First-principles data

formula; space group; method; remark; result
F-43m AlAs (110)/P63/mmc BN (0001) junction; -; r2SCAN+rVV10 with HSE06 band edges; -; "band offset VBM(AlAs) − VBM(BN) 1.16 eV; band offset CBM(AlAs) − CBM(BN) -2.38 eV"
P4/nmm Bi2OS2 (001)/I4/mmm Sr2TiO4 (001) junction; -; r2SCAN+rVV10 with HSE06 band edges; -; "band offset VBM(Bi2OS2) − VBM(Sr2TiO4) 1.19 eV; band offset CBM(Bi2OS2) − CBM(Sr2TiO4) -1.41 eV"
P-3m1 Ba5Ta4O15 (0001)/P63/mmc K3As (0001) junction; -; r2SCAN+rVV10 with HSE06 band edges; -; "band offset VBM(Ba5Ta4O15) − VBM(K3As) -3.88 eV; band offset CBM(Ba5Ta4O15) − CBM(K3As) -0.258 eV"
Fm-3m Au (110) on R-3m Ge4As2Te7 (0001); -; r2SCAN+rVV10; this method failed a lab check: work of separation; interface separation energy 1.06 J m-2
monolayer MoSSe (S side down) supported on Sb (01-12); -; r2SCAN+rVV10 with HSE06 band edges; this method failed a lab check: a barrier's change between two contacts, against spectra; "ΦBn 0.245 eV; ΦBp 1.70 eV"
P42/nmc HfO2(101) on F-43m InSb(110); -; r2SCAN+rVV10; -; "interface separation energy 0.520 J m-2; shortest nearest-neighbor distance across the interface 2.27 Å; potential step due to the interface dipole -0.255 eV"
vertical MoS2/CdI2 heterostructure of monolayers; -; r2SCAN+rVV10 with HSE06 band edges; this method failed a lab check: barrier for holes; band offset VBM(CdI2) − VBM(MoS2) -0.443 eV
ordered Ge0.125Si0.875; #160; DFT (r2SCAN); -; "G 67 GPa; Young's modulus 163 GPa"
P41212 Ti5Si4 (001) on Im-3m W (100); -; r2SCAN+rVV10; -; "interface separation energy 5.29 J m-2; shortest nearest-neighbor distance across the interface 2.47 Å; ΔΦ (Ti5Si4 relative to W) -0.387 eV"
Fm-3m Ni (111) on P-4m2 CdZnTe2 (100) [zincblende (110)]; -; r2SCAN+rVV10; -; "shortest nearest-neighbor distance across the interface 2.38 Å; potential step due to the interface dipole 0.611 eV"
a-Nd0.5Zn0.5O0.91N0.23/GaN; -; r2SCAN with hybrid band edges; "a learned potential made the glass; 4f levels left out"; VBO (hole barrier) -0.506 eV
HfNI on PbBi2Te4; -; HSE06 with r2SCAN's spin-orbit shift; -; calculated energy gap of HfNI 1.37 eV